Simulation summary

Ir(111) on LaOBr(001) (matlockite structure)
functional: r²SCAN+rVV10
interfacial distance: 3.10 angstrom

W(110)/AlPO₄(10−12) (berlinite structure) interface
functional: r²SCAN+rVV10
interfacial distance: 1.33 angstrom